DFT results

Compound  Symmetry  Method  Remark  Energy of mixing from Ge2SbGaTe5 and Ge2SbGaSe5 in the P3m1 structure [meV/atom]
trigonal Ge₂SbGaTeSe₄  P3m1  rVV10  doubtful: the cell and its end members may not have kept one structure  8.940